Computed values

- InGaZnO$_{4}$ in a low-density amorphous state at 5.53 g/cm³, Zn atom (bonded to 4 O at 1.89 to 2.03 Å), quenched structure 8, no defects: r²SCAN (remark: such values missed their lab check; a learned potential made the glass; the sign means little, as η is near 1) C_Q(⁶⁷Zn) 16.7 MHz, quadrupolar asymmetry 0.93
- LuOs3B2 [P6/mmm], r2SCAN structure: LAK average Fermi velocity 4.99 ×10⁵ m/s
- a free-standing (110) film of 8 cation layers cut from cubic (Fm-3m) HfO2, with 2 H2O taken up on each face per 36 Å² cell: one-shot HSE06 on r2SCAN+rVV10 orbitals and geometries (remark: not checked against measurements; the film left that phase as it relaxed, and what it became depends on the search; sensitive to the arrangement of H; the k-mesh can miss a band edge) mean IE of the two faces 6.58 eV, χ (mean of both faces) 0.76 eV, computed band gap E$_{g}$ (counting any surface states) 5.82 eV
- an isolated pair of neutral Ge and Xe atoms, lowest electronic state found, spin-unrestricted: scalar-relativistic r2SCAN (remark: spin-contaminated, so the true ground state's may differ) 2M_S at R = 0.35 Å 0.00, 2M_S at R = 0.4 Å 0.00
- SiO$_{2}$ (amorphous, Si-CH$_{3}$ coverage 4.1 nm⁻²), C atom (in C3H6O2; bonded to 2 O and C, and to C of the surface) of reacted EtCOOH (turned into C4H9O2 (with CH3 from the slab, on Si)), areal coverage of 0.69 per square nanometer: PBEsol ΔSCF on r2SCAN+rVV10 geometries (remark: not checked against measurements; one small patch, and a learned potential made the glass; other products may be lower) core-level C 1s binding-energy shift (relative to C bonded to 2 O and C in gaseous EtCOOH) -1.82 eV
- amorphous Si2N2O with 1.7 NH2, 3.4 OH and 3.4 NH per nm², PCl3 adsorbed, 1.18 nm² cell: HSE06-D3(BJ)//r2SCAN+rVV10 (remark: not checked against measurements; one patch of a glass that a learned potential made; the slab has a lower form) non-dissociative adsorption energy (negative if bound) -0.64 eV
- Si(001)-2x1:H, reaction H* + H* → H2(g) (recombinative desorption) at the two atoms of one dimer (Si-H and Sn-H), 2.36 nm² supercell: transition-state theory on HSE06-D3(BJ)//r2SCAN+rVV10 (remark: r2SCAN+rVV10 missed its lab check on barriers; a higher saddle may lie on the way; the surface rearranged as it relaxed) lg(k/s⁻¹) at 400 °C -0.3, lg(k/s⁻¹) at 600 °C 2.9, lg(k/s⁻¹) at 800 °C 4.9, lg(k/s⁻¹) at 1000 °C 6.2
- a-In–Ga–Zn–O with cation ratio In:Ga:Zn = 10:1:1, H atom (neighbours Zn at 1.75 Å (which has 4 O), In at 2.23 Å (5 O); nearest O at 2.20 and 2.45 Å) with the most spin in its sphere at interstitial H (charge 0; as H on metal; nearest metals Zn at 1.7 Å, In at 2.2 Å, In at 2.8 Å, In at 3.0 Å and Ga at 3.2 Å): LAK on r2SCAN geometries (remark: a learned potential made the glass; the structure isn't a minimum in HSE06; this form is never the stable one in HSE06) isotropic hyperfine coupling a$_{iso}$(¹H) 782 MHz, principal value of A(¹H) with the smallest magnitude 779 MHz, middle eigenvalue of the ¹H hyperfine matrix (ordered by magnitude) 780 MHz, ¹H hyperfine interaction along the principal axis of strongest coupling 786 MHz